Formula	Space group	Method	Result
MgTaN₂	P6₃/mmc, #194	DFT (r2SCAN)	ΔH_f -1.30 eV/atom
CaYB₃C₂	Amm2, #38	DFT (PBEsol)	ΔH_f -0.38 eV/atom
YTiSi	P4/nmm, #129	r2SCAN+rVV10	average volume per atom 20.5 Å³/atom
Sc(CO₃)F	Pmma, #51	an optimally tuned hybrid (PBE-based)	calculated direct–fundamental bandgap difference (optimally tuned hybrid functional) 0.18 eV; tuned short-range Hartree–Fock exchange fraction 36.1 %; quadratic spread of the Wannier function used to tune the functional 0.87 Å²